Task: estimate the r²SCAN result for the Ta-Mn-Pt compound TaMnPt₂ (P4/mmm).
Answer: mass density 16.81 g/cm3, decomposition energy (negative if stable) 4 meV per atom, E_coh per atom 6.36 eV atom⁻¹ and density of states at the Fermi level 0.26 per eV per atom

Task: estimate the HSE result for GdCuO3 (R-3c).
Answer: theoretical Eg (direct) 2.38 eV, mass density 8.24 g/cm3 and decomposition energy (negative if stable) 126 meV per atom

Q: What does r²SCAN give for the (10-11) surface of Li2Cu3Ga (R-3m)?
A: The work function φ is 3.31 eV.

Task: estimate the HSE result for CaSn₂O₃ (calcium tin oxide) (Pnma).
Answer: theoretical Eg (direct) 2.18 eV

Q: What does r²SCAN give for the (112) facet of MoFe₂B₄ (molybdenum iron boride) (Immm) (remark: on (112), next to B and Fe)?
A: The N₂ dissociation barrier starting from the gas-phase molecule at the r2SCAN level is 1.53 eV.

Q: What does r2SCAN+rVV10 give for AgCd₂AlSe₄ (silver cadmium aluminum selenide) (I4̄2m)?
A: The mass density is 5.33 g/cm3, the decomposition energy (negative if stable) is -1 meV per atom and the E_coh per atom is 3.26 eV atom⁻¹.

Q: What does r²SCAN give for Ti₇TcO₈(SO₄)₈ (P1)?
A: The mass density is 2.99 g/cm3, the decomposition energy (negative if stable) is -1 meV per atom and the E_coh per atom is 5.27 eV atom⁻¹.

Task: estimate the HSE result for Bi2O2(SeO4) (C2/c).
Answer: net spin moment 0.00 Bohr magnetons per atom

Q: What does r²SCAN give for FeCo₂Ge₃ (iron cobalt germanide) (Pmma)?
A: The heat of formation is -0.03 eV atom⁻¹.

Task: estimate the r²SCAN result for the (310) facet of Tb₃Cu₂Ge₄ (terbium copper germanide) (C2/m) (remark: on (310), next to Cu and Tb).
Answer: r²SCAN barrier height ΔE‡ for dissociating adsorbed H₂O 0.29 eV, H₂O dissociation TS energy (r2SCAN) -0.679 eV and r2SCAN energy of H₂O fragments coadsorbed on neighboring sites -1.90 eV

Task: estimate the r²SCAN result for HfTa₃C₂ (hafnium tantalum carbide) (P3̄m1).
Answer: heat of formation -0.64 eV atom⁻¹

Q: What does r²SCAN give for the (0001) surface of RbScO2 (P63/mmc) (remark: may be polar)?
A: The surface energy γ is 2.40 J/m².

Task: estimate the r²SCAN result for the Hf-Ni-Rh compound Hf₄NiRh (F4̄3m).
Answer: mass density 13.12 g/cm3, decomposition energy (negative if stable) -2 meV per atom, E_coh per atom 6.46 eV atom⁻¹ and density of states at the Fermi level 0.99 per eV per atom

Task: estimate the the study of doping limits (r2SCAN+rVV10, against HSE06's band edges) result for CaBiScSe₄ (calcium bismuth scandium selenide) (P2/m).
Answer: depth of the n-type pinning level below the bottom of the conduction band 0.59 eV, p-type dopability limit above the valence band edge 0.15 eV and higher of the two doping limits, each measured into the gap from its band edge 0.59 eV

Q: What does GGA-PBEsol give for the (101̄0) facet of V₂InN (vanadium indium nitride) (P6₃/mmc)?
A: The work function φ is 3.95 eV.

Q: What does r²SCAN give for SrIr₃B₂ (strontium iridium boride) (P6/mmm)?
A: The heat of formation is -0.57 eV atom⁻¹.

Q: What does HSE give for GeSiO₄ (P3₁21)?
A: The theoretical band gap Eg is 6.55 eV.

Q: What does r²SCAN give for Zn₃Ru₄O₁₂ (zinc ruthenium oxide) (Im3̄)?
A: The net spin moment is 0.53 Bohr magnetons per atom.

Q: What does r²SCAN give for Mn6Co5Ge (Imm2)?
A: The heat of formation is -0.20 eV atom⁻¹.

Task: estimate the r²SCAN result for the (110) facet of Ta-Ru-Pd compound TaRuPd₂ (I4/mmm).
Answer: work function φ 4.30 eV

Task: estimate the r²SCAN result for the (0001) surface of Ca3SnTe4 (R-3m).
Answer: ionization potential (IP) 4.91 eV

Q: What does r²SCAN give for the (113) surface of Mg7NiTa16O48 (Fmmm)?
A: The surface energy γ is 1.57 J/m².

Q: What does r²SCAN give for the (001) facet of Zn₇Sn₈BiAs₁₆ (zinc tin bismuth arsenide) (I4̄)?
A: The surface energy γ is 0.53 J/m².

Q: What does r2SCAN+U give for Bi₂FeGaO₆ (bismuth iron gallium oxide) (R3)?
A: The B0 is 112 GPa.